rev-vdW-DF2 predicts that Ca2Cu2Ga (Immm) has a net moment of 0.00 μB per atom.
hybrid DFT (HSE06) predicts that Gd2ICl5 (Amm2) has a calculated band gap of 3.35 eV.
Boltzmann equation in r2SCAN+U gives Co2FeO4 (Imma) (remark: without scattering by spins) a ratio of the best direction's lattice thermal conductivity to the worst's at 300 K by the Boltzmann equation in r2SCAN+U of 1.05, a lattice thermal conductivity in its worst direction at 300 K by the Boltzmann equation in r2SCAN+U of 31.10 W/(m K) and a mean lattice thermal conductivity at 300 K by the Boltzmann equation in r2SCAN+U of 31.71 W/(m K).
DFT (r2SCAN) predicts that Mg5In2 (Ibam) has a net moment of 0.00 μB per atom.
DFT (r2SCAN) gives CuCd2GaSe4 (I-42m) a bulk modulus of 59 GPa.
DFT (PBEsol) gives the (11-23) surface of Ta5N6 (P63/mcm) a surface energy of 2.36 J/m².
DFT (r2SCAN) predicts that Sc3GaN2 (P63/mmc) has a phonon-limited resistivity at 300 K along the best direction in r2SCAN, with any correction for spin-orbit coupling of 33.96 μΩ cm.
DFT (r2SCAN) gives Ra8In8O19 (Cm) a density of 7.96 g/cm³, an energy above competing phases of 19 meV/atom and a cohesive energy of 4.61 eV/atom.
DFT (r2SCAN) gives Zr3Ga5 (Cmcm) a density of 7.28 g/cm³, an energy above competing phases of -4 meV/atom, a cohesive energy of 4.58 eV/atom and a states at Fermi level of 0.34 per eV per atom.
DFT (r2SCAN) predicts that Ba2AlGe2 (Ibam) has a volume of 32.2 Å³ per atom.
DFT (r2SCAN) gives the (131) surface of La2GeSi2 (Cmcm) a surface energy of 0.78 J/m².
hybrid DFT (HSE06) predicts that NaZn(SO4)F (C2/c) has a calculated least direct gap of 6.75 eV.